Calculated properties

LaSb2O4Cl (P4/mmm, #123), constrained to the LuSb2O4Cl lattice by DFT-HSE06 → theoretical smallest direct gap 2.353 eV
NaLiSe (F-43m, #216) by DFT-r2SCAN → theoretical smallest direct gap 3.242 eV